Crystal & Space group & Method & Remark & Energy of mixing from In5AlAs6 and In5AlP6 in the R3 structure [meV/atom] \\
\hline
AlIn₅As₂P₄ & P1 & r²SCANh & doubtful: it includes the strain energy of another functional's geometry & 2.048 \\